Simulation summary

Nb7B6S in P-1, far pair
functional: GGA-PBEsol
remark: doubtful
interaction energy of the pair (negative for attraction): 0.161 eV

Cd4GaP7 in P1, near configuration
functional: r2SCAN-L
remark: doubtful: it includes the strain energy of another functional's geometry
interaction energy of the pair (negative for attraction): 0.006 eV